Task: estimate the HSE06 on r2SCAN geometries result for a Zn atom (bonded to 4 O; 2.88 Å from the defect) at interstitial H (charge -1; as H on metal; nearest metals Ga at 1.6 Å, Zn at 1.8 Å, Zn at 2.9 Å, Zn at 3.2 Å and Zn at 3.3 Å) in amorphous InGaZnO4 (remark: such values missed their lab check; a learned potential made the glass; the structure isn't a minimum in HSE06; usually not the lowest form at this charge).
Answer: quadrupole coupling C_Q of ⁶⁷Zn -34.2 MHz